DFT results

Within DFT-HSE06, dibarium ferrite (P4/mmm, no. 123) (remark: not the ground state) is found to have a net spin moment of 1.11 μB per atom.

Nb2Co4Pt3 (P-3m1, no. 164) was studied in SevenNet-l3i5 (machine-learned potential), where its E_form equals -0.34 eV per atom.